First-principles data

We ran DFT-LDA on Ni₂PtCoSiGe in #44 and found that its electronic density of states near the Fermi level (within about 0.4 eV) is 0.740 states/eV per atom.

When Fe8Si in I4/mmm is calculated with DFT (PBEsol) (remark: doubtful), the net magnetic moment μ is 0.17 Bohr magnetons per atom.

We ran DFT (PBEsol) on a neutral Rb vacancy in RbAsO2 in Pbcm (32-atom cell, from the pure elements) and found that its formation enthalpy is 4.04 eV.

We ran DFT (PBEsol) on Pb substituting for Sb in SnIn₂Au₂Sb in #115 (1 in 4) and found that its substitution energy E_sub is -0.06 eV.

When In substituting for Tl in PdTl2F6 in P-3m1 (1 in 6) is calculated with HSE12, the computed maximum bandgap in the neighbourhood of the Fermi energy is 3.129 eV and the computed gap between the highest occupied and lowest unoccupied levels is 3.129 eV.

We ran MACE-MPA-0+D3(BJ) (machine-learned potential) on Bi substituting for S (site 1 of 4) in HgCdSSe in #8 (1 in 8) and found that its substitution energy E_sub is 1.76 eV.

When a sheet of AlTe is calculated with DFT (r2SCAN), the ionization energy is 5.26 eV.

When a neutral Al-site vacancy in Al₂Pd₅ in #2 (28-atom cell, Al-rich) is calculated with DFT (PBEsol), the formation enthalpy is 3.24 eV.

When the (11-20) face of Ga₂Tb in #191 (4.2 Å film) is calculated with optPBE-vdW (remark: doubtful: it includes the strain energy of another functional's geometry), the surface formation energy is 1.15 J m-2.

We ran DFT (PBEsol) on the (100) face of Al₅Co₂Ta in #139 (3.9 Å film) and found that its electronic density of states near the Fermi level (within about 0.2 eV) is 0.988 states/eV per atom, its spin polarisation of the electronic states near the Fermi level is -21.45 % and its maximum site-projected spin moment is 0.566 μB.

When the (11-20) face of YLaGeSe in #160 (4.2 Å film) is calculated with DFT-LDA (remark: doubtful: it includes the strain energy of another functional's geometry), the surface formation energy is 1.11 J m-2.

When HgCu₂GeTe₃S in #8 is calculated with HSE12 (remark: doubtful: it includes the strain energy of another functional's geometry), the mixing energy relative to Cu₂HgGeS₄ and Cu₂HgGeTe₄ in the I-42m structure is 21.16 meV per atom.